Simulation summary

When V_O in a-In-Hf-Zn-O (In:Hf:Zn = 3:1:2) (Fermi level at the conduction band edge, relative to ½O2) is calculated with HSE06 (relaxed in HSE06) (remark: a learned potential made the glass; not checked against measurements; some of its traps are shallow in r2SCAN, and may ionise in a larger cell; at some sites another trap is over 1 eV lower), the σ(E_f) over sites, q = 0 is 0.73 eV.
When interstitial H in amorphous In-Si oxide (In:Si = 5:1) (Fermi level at the conduction band minimum, against ½H2) is calculated with HSE06 (remark: a learned potential made the glass; not checked against measurements; some of its traps are shallow in r2SCAN, and may ionise in a larger cell), the σ(E_f) over sites, q = -1 is 0.44 eV.
When interstitial H in amorphous In-Mg-Zn oxide (In:Mg:Zn = 3:1:2) (Fermi level at the conduction band minimum, against ½H2) is calculated with HSE06 (relaxed in HSE06) (remark: a learned potential made the glass; not checked against measurements; some of its traps are shallow in r2SCAN, and may ionise in a larger cell), the σ(E_f) over sites, q = -1 is 0.42 eV.
When chlorine substituting for oxygen in amorphous indium gallium oxide with In:Ga = 1:5 (E_F at the CBM, chemical potentials referenced to ½Cl2 and ½O2) is calculated with r²SCAN (remark: a learned potential made the glass; not checked against measurements), the σ(E_f) over sites, q = +1 is 0.55 eV.
When a V_O filled by one H in amorphous In-Sb-O, In:Sb = 5:1 (E_F at the CBM, chemical potentials referenced to ½O2 and ½H2) is calculated with HSE06 (remark: a learned potential made the glass; not checked against measurements), the σ(E_f) over sites, q = +1 is 0.34 eV.
We ran HISS on a V_O filled by one H in amorphous Ga-Zn-O, Ga:Zn = 5:1 (E_F at the CBM, chemical potentials referenced to ½O2 and ½H2) (remark: a learned potential made the glass; not checked against measurements; at some sites another trap is over 1 eV lower) and found that its σ(E_f) over sites, q = -1 is 0.44 eV.
When one H atom captured in an O vacancy in a-InSnZnO_x (In:Sn:Zn = 4:1:1) (E_F at the CBM, chemical potentials referenced to ½O2 and ½H2) is calculated with HISS (remark: a learned potential made the glass; not checked against measurements), the σ(E_f) over sites, q = +1 is 0.49 eV.
We ran DD-PBE0 on H interstitial in amorphous SnO2 (Fermi level at the conduction band edge, relative to ½H2) (remark: a learned potential made the glass; not checked against measurements) and found that its σ(E_f) over sites, q = +1 is 0.29 eV and its intersite standard deviation of the energy of formation at charge -1 (hydride centres only at charge -1) is 0.58 eV.
When amorphous gallium zinc oxide (Ga:Zn = 1:1 in atomic ratio) with interstitial chlorine (Fermi level at the conduction band edge, relative to ½Cl2) is calculated with HSE06 (remark: a learned potential made the glass; not checked against measurements), the σ(E_f) over sites, q = -1 is 0.51 eV.
When interstitial H in amorphous In-Ta oxide (In:Ta = 5:1) (Fermi level at the conduction band minimum, against ½H2) is calculated with r²SCAN (remark: a learned potential made the glass; not checked against measurements; single trapped electrons weren't searched, and may be lower in hybrids; some of its traps are shallow in r2SCAN, and may ionise in a larger cell), the σ(E_f) over sites, q = -1 is 0.52 eV.